DFT results

PtNiSi₂ (space group P4mm), (110) facet, 4.6 Å film by LDA → average DOS within approximately ±0.2 eV of the Fermi level 0.244 states/eV per atom
YLuF6 (space group P2/m), Hf substituting for Y, 1 in 4 by PBEsol → net μ_spin per cell 0.997 μ_B, maximum site-projected spin moment 0.680 μ_B
In₉AlGa₂Se₁₂ (space group P31m) by vdW-DF2 → reciprocal of the direction-averaged inverse hole effective mass 0.128 mₑ
NaLi2N3O6 (space group Imm2) by PBEsol → ΔH_f -0.97 eV/atom
Mg₂CdZn₃O₆ (space group Cm) by PBEsol → K_0 127 GPa
rhombohedral LaGaO₃ (space group R-3c), (11-20) facet, 8.4 Å film by PBE → surface energy σ 0.88 J/m²
CsRbPdBrCl5 (space group Imm2) by r2SCAN → D_calc 3.625 g/cc, avg. NN distance r_NN 2.634 Å, length of lattice vector a 7.247 Å, lattice constant b 7.317 Å, lattice parameter c 10.05 Å, mean nearest-neighbour distance of Cl 2.339 Å
PtGe₂ (space group Pnnm), (100) facet, 5.8 Å film by rSCAN → average DOS within approximately ±0.2 eV of the Fermi level 0.542 states/eV per atom